## As4Te3S3 in Cm
HSE06+D3 results
shortest distance from Te to its first shell of neighbours: 2.665 Å
longest distance from Te to its first shell of neighbours: 3.045 Å

## AgCdHgBSe₄ in I-4, uniaxial strain ε = +2% along [100]
HSE06 results
volume: 24.1 Å³/atom